Simulation summary

Within r2SCAN, Y6GeP2Se3 [C2/m] is found to have a field gradient Vzz (Ge) of -0.57 ×10²¹ V/m², a field gradient's asymmetry (Ge) of 0.62, a quadrupole coupling size (Ge) of 2.69 MHz, a highest NQR line (Ge) of 0.434 MHz, a field gradient Vzz (P) of 0.49 ×10²¹ V/m² and a field gradient's asymmetry (P) of 0.60.
PdY4Si3 [Pmm2] was studied in r2SCAN, where its field gradient Vzz (Pd) equals 11.5 ×10²¹ V/m², its field gradient's asymmetry (Pd) equals 0.66, its quadrupole coupling size (Pd) equals 183 MHz and its highest NQR line (Pd) equals 51.2 MHz.
Within r2SCAN, Ti3RuTe6 [R-3] is found to have a field gradient Vzz (Ru) of 0.70 ×10²¹ V/m², a field gradient's asymmetry (Ru) of 0.00, a quadrupole coupling size (Ru) of 7.82 MHz, a highest NQR line (Ru) of 2.35 MHz, a field gradient Vzz (Te) of 13.7 ×10²¹ V/m² and a field gradient's asymmetry (Te) of 0.19.
Zr4GeC2 [Cmcm] was studied in r2SCAN, where its field gradient Vzz (Ge) equals 1.81 ×10²¹ V/m², its field gradient's asymmetry (Ge) equals 0.32, its quadrupole coupling size (Ge) equals 8.59 MHz, its highest NQR line (Ge) equals 1.42 MHz, its field gradient Vzz (C) equals -0.56 ×10²¹ V/m² and its field gradient's asymmetry (C) equals 0.22.
Within r2SCAN, In3IrSr [Pnma] is found to have a field gradient Vzz (Sr) of 4.66 ×10²¹ V/m², a field gradient's asymmetry (Sr) of 0.67, a quadrupole coupling size (Sr) of 34.4 MHz and a highest NQR line (Sr) of 5.51 MHz.
SrIn3 [Pmmn] was studied in r2SCAN, where its field gradient Vzz (Sr) equals -1.72 ×10²¹ V/m², its field gradient's asymmetry (Sr) equals 0.05, its quadrupole coupling size (Sr) equals 12.7 MHz and its highest NQR line (Sr) equals 2.11 MHz.
Rb2TaI8 [C2/m] was studied in r²SCAN+rVV10, where its field gradient Vzz (Rb) equals -4.50 ×10²¹ V/m², its field gradient's asymmetry (Rb) equals 0.75, its quadrupole coupling size (Rb) equals 14.5 MHz, its highest NQR line (Rb) equals 7.91 MHz, its field gradient Vzz (Ta) equals 8.50 ×10²¹ V/m² and its field gradient's asymmetry (Ta) equals 0.16.
Within r2SCAN, Zn2PtIr2MgY3 [Amm2] is found to have a field gradient Vzz (Mg) of -0.77 ×10²¹ V/m², a field gradient's asymmetry (Mg) of 0.13, a quadrupole coupling size (Mg) of 3.70 MHz, a highest NQR line (Mg) of 1.11 MHz, a field gradient Vzz (Zn) of -1.88 ×10²¹ V/m² and a field gradient's asymmetry (Zn) of 0.22.
InMgSr [P4/nmm] was studied in r2SCAN, where its field gradient Vzz (Sr) equals 1.63 ×10²¹ V/m², its field gradient's asymmetry (Sr) equals 0.00, its quadrupole coupling size (Sr) equals 12.0 MHz, its highest NQR line (Sr) equals 2.00 MHz, its field gradient Vzz (Mg) equals 0.06 ×10²¹ V/m² and its field gradient's asymmetry (Mg) equals 0.00.
AgCa2Si [P21/m] was studied in r2SCAN, where its field gradient Vzz (Ag) equals 16.3 ×10²¹ V/m², its field gradient's asymmetry (Ag) equals 0.94, its field gradient Vzz (Si) equals 1.46 ×10²¹ V/m² and its field gradient's asymmetry (Si) equals 0.08.
Ag8BaAs4 [I4/m] was studied in r2SCAN, where its field gradient Vzz (Ba) equals -0.22 ×10²¹ V/m², its field gradient's asymmetry (Ba) equals 0.00, its quadrupole coupling size (Ba) equals 1.26 MHz, its highest NQR line (Ba) equals 0.632 MHz, its field gradient Vzz (As) equals -5.68 ×10²¹ V/m² and its field gradient's asymmetry (As) equals 0.27.
Na3TlCl6 [P-31c] was studied in r²SCAN+rVV10, where its field gradient Vzz (Tl) equals -2.95 ×10²¹ V/m², its field gradient's asymmetry (Tl) equals 0.00, its field gradient Vzz (Cl) equals 12.1 ×10²¹ V/m², its field gradient's asymmetry (Cl) equals 0.18, its quadrupole coupling size (Cl) equals 24.0 MHz and its highest NQR line (Cl) equals 12.1 MHz.